Calculated properties

monoclinic Li₂CeYSe₄ (space group C2/m, no. 12) by PBEsol -> mean distance from the Li site to its 6 nearest neighbours 2.815 Å